Calculations on silicon on the gallium site (4-fold site) in Ca2AgGa3Al4 [No. 21] (on 1 of 9 sublattice sites) with rMS-RPBEl (remark: doubtful: it includes the strain energy of another functional's geometry) yield a substitution energy of 0.4 eV. Calculations on gallium on the germanium site in CuGeAsS [No. 160] (on 1 of 13 sublattice sites) with r2SCAN+SOC yield a substitution energy of -0.9 eV. Calculations on O substituting for C in HfZr2CN2 [I4/mmm] (1 in 5) with rev-vdW-DF2 (remark: doubtful: it includes the strain energy of another functional's geometry) yield a substitution energy of -3.2 eV. With DFT-HSE06, we obtain for bromine on the selenium site (next to 2 Cu and 2 Rh) in Cu2RhSe4 [No. 10] (on 1 of 16 sublattice sites) a substitution energy of -0.3 eV. With r2SCAN+D3(BJ), we obtain for selenium on the tellurium site in Zr3Te2 [No. 139] (on 1 of 10 sublattice sites) a substitution energy of -0.8 eV. With DFT-PBEsol, we obtain for indium on the magnesium site in ordered Mg0.25Cd0.75Po [No. 121] (on 1 of 4 sublattice sites) (remark: doubtful: it includes the strain energy of another functional's geometry) a substitution energy of 0.9 eV. With r2SCAN+SOC, we obtain for V substituting for Ti in TiTa4Mo5 [P4/mmm] (1 in 4) (remark: doubtful: it includes the strain energy of another functional's geometry) a substitution energy of -0.1 eV. With BEEF-vdW, we obtain for Ni substituting for As (site 1 of 3) in Mo4As3P [Pm] (1 in 12) (remark: doubtful: it includes the strain energy of another functional's geometry) a substitution energy of 1.3 eV. With MACE-MPA-0 (machine-learned potential), we obtain for iron on the chromium site (site 2 of 3) in Cr5B6 [No. 65] (on 1 of 20 sublattice sites) a substitution energy of 0.8 eV. Calculations on I substituting for Se in AuGaSe2 [P42/m] (1 in 16) with MS0 (remark: doubtful: it includes the strain energy of another functional's geometry) yield a substitution energy of 1.6 eV. Calculations on Se substituting for N (next to 3 Be and 1 P) in Be2PN3 [Cmc21] (1 in 18) with DFT (LDA) (remark: doubtful: it includes the strain energy of another functional's geometry) yield a substitution energy of 7.2 eV. Calculations on iridium on the copper site in Cu3Sn [No. 194] (on 1 of 18 sublattice sites) with r2SCAN+SOC (remark: doubtful) yield a substitution energy of 0.0 eV. With optPBE-vdW, we obtain for antimony on the titanium site (3-fold site) in Ti3AlC2 MAX phase (on 1 of 24 sublattice sites) (remark: doubtful: it includes the strain energy of another functional's geometry) a substitution energy of 4.6 eV. With MACE-MPA-0 (machine-learned potential), we obtain for zirconium on the aluminum site in B2 RuAl (on 1 of 16 sublattice sites) a substitution energy of 0.2 eV. With DFT-PBEsol, we obtain for palladium on the gold site (next to 2 Au and 10 Cu) in Au3Cu13 [No. 38] (on 1 of 6 sublattice sites) a substitution energy of -0.3 eV. Calculations on arsenic on the germanium site in BaRh3Ge2 [No. 191] (on 1 of 12 sublattice sites) with DFT-PBEsol yield a substitution energy of 0.0 eV. With DFT-r2SCAN, we obtain for manganese on the magnesium site (next to 4 Ir, 4 Li and 6 Mg) in Li2MgIr [No. 215] (on 1 of 8 sublattice sites) a substitution energy of 0.0 eV. With PET-OMat-S (machine-learned potential), we obtain for Cu substituting for Ir in Ti6IrPd [Pm-3] (1 in 4) a substitution energy of 2.1 eV. With r2SCAN+D3(BJ), we obtain for iodine on the tellurium site (site 1 of 4) in AuGaTe2 [No. 1] (on 1 of 12 sublattice sites) (remark: doubtful) a substitution energy of 0.2 eV. Calculations on Cu substituting for Pd (site 3 of 4) in Pd9NiIn2 [P4/mmm] (1 in 18) with MACE-MPA-0 (machine-learned potential) yield a substitution energy of 0.1 eV. Calculations on phosphorus on the nitrogen site (site 3 of 3) in ordered W0.2Mo0.8N [No. 187] (on 1 of 20 sublattice sites) with optPBE-vdW (remark: doubtful: it includes the strain energy of another functional's geometry) yield a substitution energy of 1.3 eV. Calculations on Hg substituting for Ga in Ti3Pt2Ga [P4/mmm] (1 in 4) with DFT-PBEsol yield a substitution energy of 1.0 eV. With DFT-HSE06, we obtain for Pb substituting for Bi in ScTl2BiS4 [P2/m] (1 in 4) (remark: doubtful: it includes the strain energy of another functional's geometry) a substitution energy of 0.7 eV. Calculations on iridium on the gold site in A15 Ta3Au (on 1 of 8 sublattice sites) with BEEF-vdW yield a substitution energy of -2.0 eV.